Compound  System  Method  Remark  Result
elementary step *Al(CH3)3Cl + *MoO2Cl → *Al(CH3)2Cl + *MoO2(CH3)Cl on the Mo(110) surface  -  harmonic transition-state theory on RPBE//rev-vdW-DF2  a pose with a barely broken bond is lower; a lower minimum lies just before the saddle; only an estimate, as no saddle converged; further bonds break past the saddle  base-10 logarithm of the per-site forward rate constant in s⁻¹ at 200 °C and unit coverages -0.3; base-10 logarithm of the per-site forward rate constant in s⁻¹ at 300 °C and unit coverages 1.6; base-10 logarithm of the per-site forward rate constant in s⁻¹ at 400 °C and unit coverages 2.9
bare (001)-oriented monoclinic HfO2 surface  ordered monolayer of the phosphonic acid C18H39O3P (R-PO(OH)2 → RPO3H* + H*, R = octadecyl, H* on a surface anion)  BEEF-vdW on rev-vdW-DF2 geometries  this kind of calculation missed its lab check; at one density or more, protons moved, so the layer isn't quite the equation's product; at one density or more, includes a rearrangement of the surface  coverage Γ with the lowest energy per adsorbed molecule (2.53 or 3.79) 2.53 molecules/nm²